Calculated properties

Compound, Symmetry, Theory, Result
Ca3Zn3BiSb2H3, R3, MS0, reciprocal of the direction-averaged inverse hole effective mass 0.125 m_e; formation energy referenced to the P3m1 phases of CaZnSbH and CaZnBiH 0.831 meV atom⁻¹
NaSnH, P21/m, DFT-r2SCAN, atomic volume 21.6 Å³ per atom